Calculated properties

r2SCAN+rVV10 predicts that H2 adsorbed on a full inhibitor layer of N,N-dimethylaniline (bound by PhNMe2 → C8H10N* + ½ H2; 2.2 per nm²) on bare TiN(100) surface (1.78 nm² of surface per supercell) has a closest H···C contact, H of the molecule to C of the surface of 2.93 angstrom and a q_Bader of the adsorbed molecule of -0.01 e.